DFT results

h-boron nitride (P6$_{3}$/mmc), C–C defect pair (CB–CB), experimental lattice parameters, q = +1, point group C_2v / RPBE / average distance between the other carbon atom of the defect pair and 3 neighboring nitrogen atoms: 1.395 angstrom / mean C–N distance (one C of the defect pair to 3 N neighbours): 1.396 angstrom